With DFT-r2SCAN, we obtain for a neutral S vacancy (site 4 of 4) in Bi5S7 (C2/m) (36-atom cell) a density of states within about 0.4 eV of the Fermi level of 0.067 states/eV per atom.
With DFT-PBEsol, we obtain for the Al_{Zn} defect (site 3 of 3) in Ca2Zn4Ga3Si (P-4m2, #115) (1 of 12 replaced) a substitution energy of 0.1 eV.